{"formula": "cubic PbPdTi", "sg": "No. 216", "xc": "PBEsol", "electron band mass [m₀]": 0.85}
{"formula": "triclinic IBr3", "sg": "No. 2", "case": "under 4 GPa", "xc": "LDA", "remark": "doubtful", "electron band mass [m₀]": 0.23}
{"formula": "monoclinic CdMg2Br6", "sg": "No. 12", "xc": "HSE06+D3", "electron band mass [m₀]": 0.37}
{"formula": "monoclinic AsFCl2", "sg": "No. 8", "case": "under 2 GPa", "xc": "r2SCAN+D3(BJ)", "remark": "doubtful: it relaxed to a cell whose proportions differ from the given one's by over 8%", "electron band mass [m₀]": 0.87}